compound & symmetry & functional & result \\
\hline
RbMg(CO3)F & P-62m & r²SCAN & per-atom electron population of the occupied Rb(4p) states 6.0; mean energy of the filled rubidium 4p states measured from the valence band edge -9.01 eV; per-atom electron population of the occupied C(2p) states 1.4; mean energy of the filled carbon 2p states measured from the valence band edge -6.10 eV; per-atom electron population of the occupied O(2p) states 4.9; mean energy of the filled oxygen 2p states measured from the valence band edge -3.28 eV \\
KGdW2O8 & C2/c & r²SCAN & per-atom electron population of the occupied W(5d) states 3.1; mean energy of the filled tungsten 5d states measured from the valence band edge -3.74 eV; per-atom electron population of the occupied O(2p) states 4.8; mean energy of the filled oxygen 2p states measured from the valence band edge -1.99 eV \\
V4Mn3Ga & Pmmm & r²SCAN & per-atom electron population of the occupied Ga(4p) states 2.7; occupied Ga 4p band centre relative to E$_{F}$ -3.12 eV \\
tetragonal Nb$_{8}$Ta & I4/mmm, No. 139 & r²SCAN & per-atom electron population of the occupied Ta(5d) states 3.9; occupied Ta 5d band centre relative to E$_{F}$ -1.68 eV; per-atom electron population of the occupied Nb(4d) states 4.2; occupied Nb 4d band centre relative to E$_{F}$ -1.64 eV \\
rhombohedral Ba$_{12}$Ca$_{6}$Sr & R-3, No. 148 & r²SCAN & per-atom electron population of the occupied Ba(5p) states 6.0; occupied Ba 5p band centre relative to E$_{F}$ -14.65 eV \\
triclinic K$_{4}$O$_{12}$W$_{3}$Zn & P-1, No. 2 & r²SCAN & per-atom electron population of the occupied O(2p) states 4.9; mean energy of the filled oxygen 2p states measured from the valence band edge -1.84 eV \\
KSnCl3 & R3c & r2SCAN+rVV10 & per-atom electron population of the occupied K(3p) states 6.0; mean energy of the filled potassium 3p states measured from the valence band edge -12.49 eV; per-atom electron population of the occupied Sn(5s) states 1.9; mean energy of the filled tin 5s states measured from the valence band edge -4.41 eV; per-atom electron population of the occupied Sn(5p) states 1.5; per-atom electron population of the occupied Cl(3p) states 5.5 \\
tetragonal Au$_{3}$GaGe$_{4}$La$_{2}$ & P-4m2, No. 115 & r²SCAN & per-atom electron population of the occupied Ga(4s) states 1.2; occupied Ga 4s band centre relative to E$_{F}$ -6.62 eV; per-atom electron population of the occupied Ga(4p) states 2.0; occupied Ga 4p band centre relative to E$_{F}$ -4.62 eV; per-atom electron population of the occupied Ge(4s) states 1.5; occupied Ge 4s band centre relative to E$_{F}$ -8.95 eV \\